According to r²SCAN+rVV10, the etch step Cl2(g) → Cl (on the site's neighbour Ge) + Cl (on the site's own Si), with the surface's Si-Ge parted (the first reaction of Cl2 near the Si-Si back bond of (*Ge)(*GeH)(*Si)SiH) on Si<sub>0.5</sub>Ge<sub>0.5</sub>(100)-2×1 with one H saturating the dangling bond of each dimer atom (at a site with one Si that starts bonded to H at 1.49, Si at 2.36, Ge at 2.40 and Ge at 2.45 Å, 1.22 nm² cell) (remark: one random arrangement of the alloy) has a TS bond distance of the Cl–Cl bond cleaved in the reaction of 2.28 Å.